DFT results

compound, symmetry, system, functional, result
Ni-Au compound NiAu₂, -, "(001)-oriented film, ca. 13 Å thick, outermost gold exchanged for silver", LDA, density of states within about 0.2 eV of the Fermi level 0.876 states/eV per atom; spin polarisation near the Fermi level -26.01 %; largest spin moment on one atom 0.187 μB
Sc-Pd-Zn-Ga compound Sc₄PdZnGa₂, -, "(112̄0)-oriented film, ~9 Å slab cut parallel to {110} of the cubic parent structure, with Al occupying the outermost Ga sites", HSE12s, work function 3.74 eV
zirconium rhodium arsenide ZrRhAs, "Pnma, No. 62", -, r2SCAN, lattice constant a 6.651 Å; lattice constant b 3.928 Å; lattice constant c 7.583 Å
Pu-Zn-Ga compound PuZnGa, "Imma, No. 74", -, HSE06, density of states within about 0.4 eV of the Fermi level 0.529 states/eV per atom; spin polarisation near the Fermi level 32.61 %; largest spin moment on one atom 5.091 μB